First-principles data

## tetragonal ReMoO6 (space group P4/mbm, No. 127)
PET-OMat-S (machine-learned potential) results
G_VRH: 115.3 GPa
VRH-averaged elastic modulus E: 279.2 GPa
C11: 272.9 GPa
C12: 137.2 GPa
C13: 24.74 GPa
C33: 545.0 GPa

## InGaAl2Sb4 (space group P-4m2)
PET-OMat-S (machine-learned potential) results
G_VRH: 24.21 GPa
VRH-averaged elastic modulus E: 61.25 GPa
C11: 79.36 GPa
C12: 16.97 GPa
C13: 33.13 GPa
C33: 66.04 GPa

## rhombohedral Mg2Cd2TeSe3 (space group R3m, No. 160)
PET-OMat-S (machine-learned potential) results
G_VRH: 14.52 GPa
VRH-averaged elastic modulus E: 38.98 GPa
C11: 64.21 GPa
C12: 31.34 GPa
C13: 27.51 GPa
C33: 70.19 GPa

## tetragonal In2AlSb3 (space group I-4m2, No. 119)
LDA results
G_VRH: 24.97 GPa
VRH-averaged elastic modulus E: 64.21 GPa
C11: 88.37 GPa
C12: 23.36 GPa
C13: 38.66 GPa

## orthorhombic Ta5VC3N3 (space group Imm2, No. 44)
PET-OMat-S (machine-learned potential) results
G_VRH: 158.8 GPa
VRH-averaged elastic modulus E: 400.9 GPa
Poisson's ratio (Hill): 0.263
longitudinal wave velocity of the polycrystalline aggregate: 6.324 km/s
transverse sound velocity v_t of the polycrystalline aggregate: 3.588 km/s
Θ_D (elastic): 524.7 K

## hexagonal InS (space group P63/mmc, No. 194), cell parameters taken from InSe
PET-OMat-S+D3(BJ) (machine-learned potential) results
G_VRH: 10.73 GPa
VRH-averaged elastic modulus E: 25.01 GPa
C11: 52.97 GPa
C12: 12.32 GPa
C13: 3.78 GPa
C33: 8.47 GPa

## rhombohedral ordered Sn0.1Ge0.2Si0.7 (space group R3m, No. 160)
PET-MAD-S 1.6 (machine-learned potential) results
G_VRH: 45.25 GPa
VRH-averaged elastic modulus E: 113.4 GPa
C11: 141.9 GPa
C12: 46.50 GPa
C13: 38.14 GPa
C33: 159.3 GPa

## monoclinic In3GaAs3Sb (space group Pm, No. 6)
PET-OMAD-S (machine-learned potential) results
G_VRH: 24.17 GPa
VRH-averaged elastic modulus E: 62.62 GPa
Poisson's ratio (Hill): 0.295
empirical-model Hv: 3.650 GPa
longitudinal wave velocity of the polycrystalline aggregate: 3.866 km/s
transverse sound velocity v_t of the polycrystalline aggregate: 2.084 km/s

## Ta4PtAl11 (space group C222)
MACE-MPA-0 (machine-learned potential) results
G_VRH: 99.40 GPa
VRH-averaged elastic modulus E: 250.3 GPa

## L12 ScGa3 (space group Pm-3m)
PET-OMat-S (machine-learned potential) results
G_VRH: 34.97 GPa
VRH-averaged elastic modulus E: 90.36 GPa
C11: 126.0 GPa
C12: 45.51 GPa
C44: 31.83 GPa
Poisson's ratio (Hill): 0.292

## monoclinic ordered W0.5Mo0.5Si2 (space group P2, No. 3)
PET-OMat-S+D3(BJ) (machine-learned potential) results
G_VRH: 146.4 GPa
VRH-averaged elastic modulus E: 361.1 GPa
Poisson's ratio (Hill): 0.233
longitudinal wave velocity of the polycrystalline aggregate: 7.133 km/s
transverse sound velocity v_t of the polycrystalline aggregate: 4.207 km/s
Θ_D (elastic): 588.5 K

## tetragonal Mn6RuPtN2 (space group P4/mmm, No. 123)
MACE-MPA-0 (machine-learned potential) results
G_VRH: 104.1 GPa
VRH-averaged elastic modulus E: 252.4 GPa
C11: 260.5 GPa
C12: 79.60 GPa
C13: 90.08 GPa
C33: 273.4 GPa

## cubic RuSi2 (space group Fm-3m, No. 225)
PET-OMAD-S (machine-learned potential) results
remark: doubtful: the cell is unstable against strain in DFT
G_VRH: 22.85 GPa
VRH-averaged elastic modulus E: 65.62 GPa
C11: 190.2 GPa
C12: 161.1 GPa
C44: 30.92 GPa

## zinc blende GaP
PBE results
G_VRH: 50.81 GPa
VRH-averaged elastic modulus E: 124.9 GPa
C11: 125.2 GPa
C12: 52.78 GPa
C44: 63.74 GPa
measured: shear modulus = 58 GPa (zincblende, isotropic polycrystal average), Young's modulus = 142 GPa, C11 = 140.5 GPa (cubic), C12 = 62.53 GPa (single crystal, 300 K), C44 = 70.5 GPa (single crystal, 298 K)

## trigonal Ta2AgCu3 (space group P3m1, No. 156)
SevenNet-0 (machine-learned potential) results
G_VRH: 23.27 GPa
VRH-averaged elastic modulus E: 65.94 GPa
C11: 177.5 GPa
C12: 162.9 GPa
C13: 79.30 GPa
C33: 196.7 GPa

## LuSi2TaO8 (space group I-4m2)
SevenNet-l3i5 (machine-learned potential) results
G_VRH: 97.39 GPa
VRH-averaged elastic modulus E: 254.6 GPa
C11: 399.8 GPa
C12: 80.10 GPa
C13: 142.1 GPa
C33: 473.7 GPa